{"compound": "coherent epitaxial Os layer on clean c-TaN(100)", "method": "rev-vdW-DF2", "remark": "the same calculation in r2SCAN+rVV10 missed its lab check on wetting; includes a change of the substrate itself; a soft, vacancy-free slab, unlike the real crystal", "energy per atom to add monolayer 3 from the unstrained bulk metal [eV]": 0.57}